DFT results

When a Si atom (bonded to 3 Si at 2.35 to 2.39 Å; 3.7 Å from the defect's centre; 8.9 Å into the Si from the interface) at a Si vacancy (charge -2; 8.8 Å into the Si from the interface) in a stack of SiO₂/Si(001) stack (structure 3) is calculated with HSE06 ΔSCF (remark: atoms' shifts narrowly missed their lab check; one small model of the interface; the carrier is trapped on other atoms nearby; the frozen core made Si's shifts 12% too large in test molecules; not converged with the cell's size), the Si 2p chemical shift relative to the same atom in the absence of the defect is -1.39 eV.